Computed values

Compound; Symmetry; Case; Theory; Result
monoclinic ordered VTa0.5Nb0.5O4; C2/m; -3% biaxial strain parallel to (100); LDA; "largest O–ligand distance in the first coordination shell 1.999 Å; (100) out-of-plane strain 3.635 %"
orthorhombic SnHfSrBaO6; Pmmm; -; r²SCAN; largest O–ligand distance in the first coordination shell 2.067 Å
orthorhombic ordered Sr0.5Ca0.5TiO3; Cmmm; +2% biaxial strain parallel to (001); r²SCAN; "largest O–ligand distance in the first coordination shell 1.994 Å; (001) out-of-plane strain -1.294 %"
orthorhombic NbTaO5; Pmc2_1; -1.5% biaxial strain parallel to (010); r²SCAN; largest O–ligand distance in the first coordination shell 1.921 Å
gamma-TaNO; -; +0.8% biaxial strain parallel to (001); r²SCAN; "largest O–ligand distance in the first coordination shell 1.991 Å; (001) out-of-plane strain -0.455 %"
theta-alumina; -; +3% biaxial strain parallel to (001); GGA-PBEsol; "largest O–ligand distance in the first coordination shell 2.045 Å; (001) out-of-plane strain -1.421 %"
orthorhombic NbV2TiO8; Pmmm; -; GGA-PBE; largest O–ligand distance in the first coordination shell 2.001 Å
MgFeO2; Pmmm; -; GGA-PBE; largest O–ligand distance in the first coordination shell 2.145 Å
orthorhombic ordered Hf0.25Zr0.25Ti0.5O2; Pmmm; -2% biaxial strain parallel to (001); GGA-PBE; "largest O–ligand distance in the first coordination shell 2.084 Å; (001) out-of-plane strain 0.767 %"
monoclinic ordered In0.5GaAl0.5O3; Cm; under 12 GPa; GGA-PBE; "largest O–ligand distance in the first coordination shell 2.273 Å; relative change in volume ΔV/V0 -11.14 %"
α-zinc orthovanadate; -; +2.4% biaxial strain parallel to (100); r²SCAN; "largest O–ligand distance in the first coordination shell 2.209 Å; (100) out-of-plane strain -2.208 %"
orthorhombic MoIrO5; Amm2; -1.5% biaxial strain parallel to (001); GGA-PBE; "largest O–ligand distance in the first coordination shell 2.099 Å; (001) out-of-plane strain 0.641 %"
monoclinic InCu2ScO4; P2/m; -3% uniaxial strain parallel to [100]; GGA-PBEsol; "largest O–ligand distance in the first coordination shell 1.826 Å; ⟨ε⊥⟩ 0.779 %"
MgZnO2; C2/m; -3.6% uniaxial strain along [100]; GGA-PBEsol; "largest O–ligand distance in the first coordination shell 2.156 Å; ⟨ε⊥⟩ 0.943 %"
clinoenstatite (MgSiO3); P21/c; -0.8% biaxial strain in the (010) plane; r²SCAN; "largest O–ligand distance in the first coordination shell 1.679 Å; (010) out-of-plane strain 0.621 %"
orthorhombic WSnO5; Amm2; -2% biaxial strain parallel to (010); GGA-PBEsol; "largest O–ligand distance in the first coordination shell 2.050 Å; (010) out-of-plane strain 1.273 %"
orthorhombic VTiO4; Cmmm; -1% uniaxial strain parallel to [001]; GGA-PBE; "largest O–ligand distance in the first coordination shell 2.027 Å; ⟨ε⊥⟩ 0.317 %"
Ta2O5; Cmmm; -3% biaxial strain in the (001) plane; GGA-PBE; "largest O–ligand distance in the first coordination shell 2.156 Å; (001) out-of-plane strain 0.340 %"
monoclinic TaLa2SbO8; Cm; +2% biaxial strain parallel to (010); GGA-PBEsol; "largest O–ligand distance in the first coordination shell 2.114 Å; (010) out-of-plane strain -0.969 %"
orthorhombic TiWO4; Cmmm; +2% biaxial strain parallel to (010); GGA-PBE; "largest O–ligand distance in the first coordination shell 2.033 Å; (010) out-of-plane strain -0.867 %"
orthorhombic Hf2MgO5; Cmcm; under 7.5 GPa; GGA-PBEsol; "largest O–ligand distance in the first coordination shell 2.207 Å; relative change in volume ΔV/V0 -4.226 %"
Cu2InAlO4; P2/m; -0.8% biaxial strain in the (001) plane; GGA-PBE; "largest O–ligand distance in the first coordination shell 2.200 Å; (001) out-of-plane strain 0.378 %"
orthorhombic ordered Ge0.5Si0.5O2; Cmmm; -; GGA-PBEsol; largest O–ligand distance in the first coordination shell 1.926 Å
orthorhombic Pb2SbNbO6; Amm2; +1% biaxial strain parallel to (010); GGA-PBE; largest O–ligand distance in the first coordination shell 1.988 Å